- wurtzite ZnO (P63mc), Mg on Zn's site next to a vacancy of Zn, charge -2: r²SCAN (remark: such values missed their lab check, which had only other elements) initial-state Zn 2p binding-energy shift from the perfect crystal (mean over 4 atoms 2.8 Å from the defect's centre) -0.98 eV, initial-state Zn 2p binding-energy shift from the perfect crystal (one atom 3.9 Å from the defect's centre, the lower in value of 2 sorts there) -0.93 eV, initial-state Zn 2p binding-energy shift from the perfect crystal (one atom 3.9 Å from the defect's centre, the higher in value of 2 sorts there) -0.78 eV, initial-state Zn 2p binding-energy shift from the perfect crystal (one atom 4.5 Å from the defect's centre) -0.92 eV, initial-state Zn 2p binding-energy shift from the perfect crystal (one atom 4.6 Å from the defect's centre) -0.92 eV
- InGaZnO4 (P2/m), Hf on In's site next to Li on Zn's site, Ga and Zn ordered in rows, charge 0, on the In site with 6 O at 2.17 to 2.23 Å: r²SCAN (remark: such values missed their lab check, which had only other elements) initial-state Zn 2p binding-energy shift from the perfect crystal (one atom 2.8 Å from the defect's centre) -0.02 eV, initial-state Ga 2p binding-energy shift from the perfect crystal (one atom 2.9 Å from the defect's centre) -0.05 eV, initial-state Ga 2p binding-energy shift from the perfect crystal (one atom 4.1 Å from the defect's centre) 0.19 eV, initial-state Ga 2p binding-energy shift from the perfect crystal (one atom 4.5 Å from the defect's centre) -0.15 eV, initial-state Zn 2p binding-energy shift from the perfect crystal (one atom 4.5 Å from the defect's centre) -0.15 eV